First-principles data

With HSE06, we obtain for the (10-11) surface of hexagonal Gd2O2S (space group P-3m1) (8.9 Å film) a magnetic moment of 2.80 μB per atom. With HSEsol, we obtain for ordered W0.5Mo0.5Si (space group P4mm, #99) a density of states within about 0.2 eV of the Fermi level of 0.255 states/eV per atom and a mean Fermi velocity of 4.665 10⁵ m/s. Calculations on a neutral Se vacancy (site 1 of 4) in W3SnS4Se4 (space group Pm) (24-atom cell) with OFR2 yield a density of states within about 0.4 eV of the Fermi level of 0.186 states/eV per atom. With PBEsol+DMFT, we obtain for Nb9Zr2 (space group C2/m, #12) a theoretical band gap of 0.00 eV. Calculations on ordered Ga0.5Al0.25In0.25As0.75Sb0.25 (space group Cm, #8) with PET-MAD-S 1.6 (machine-learned potential) yield an energy of mixing from Ga2Al2As3Sb and Ga2In2As3Sb in the Cmm2 structure of 5.819 meV/atom. With PBEsol, we obtain for Zr at the Sr position in Pt9Ca2Sr (space group R-3m, #166) (1-in-4 replacement) a density of states within about 0.4 eV of the Fermi level of 0.609 states/eV per atom. With PBEsol, we obtain for Cu at the Au position (next to 10 Au and 2 Sn) in SnAu5 (space group R32, #155) (1-in-20 replacement) a density of states within about 0.4 eV of the Fermi level of 0.289 states/eV per atom. With LDA, we obtain for TiVO4 (space group I-4m2) a theoretical band gap of 0.00 eV. Calculations on La4Co2Sn5 (space group C2/m) with HSE06 yield a density of states within about 0.4 eV of the Fermi level of 0.450 states/eV per atom. Calculations on a sheet of Sn2SSe (space group Pmc21) (2 layers) with GLLB-SC yield a theoretical smallest direct gap of 2.018 eV. With PBEsol, we obtain for CoRu2Mo (space group P-6m2, #187) a density of states within about 0.2 eV of the Fermi level of 1.079 states/eV per atom, a mean Fermi velocity of 3.768 10⁵ m/s, a spin polarisation near the Fermi level of 0.81 %, a shear modulus (Hill average) of 134.6 GPa, a Young's modulus (Hill average) of 349.2 GPa and an elastic constant C11 of 459.6 GPa. With PET-OMat-S (machine-learned potential), we obtain for the (110) surface of SrSbS2I (space group P21/m) (16.8 Å film) (remark: doubtful: the cells may differ in a second way, such as a distortion that only some of them made, so their differences needn't come from the stated change) a surface energy of 0.11 J/m². With r2SCAN, we obtain for a neutral Cu antisite on the Mg site in Cu4Au5Mg (space group P4/mmm, #123) (supercell size: 40 atoms, reference: pure elements) a formation energy of 1.16 eV. With LDA, we obtain for Co at the Ir position in Pd7Ir (space group Fm-3m, #225) (1-in-4 replacement) a spin polarisation near the Fermi level of -5.45 %, a net spin moment of the cell of 2.962 μB and a largest spin moment on one atom of 1.943 μB. With HSE06, we obtain for Au2Sc2Mg(100) (space group P4/mbm, #127) (19.1 Å thick) (remark: doubtful: it includes the strain energy of another functional's geometry) a surface energy of 1.50 J/m². Calculations on Ti substituting for Ge in GeS2 (space group I-42d) (1 in 10) with PBEsol yield a substitution energy of -1.96 eV.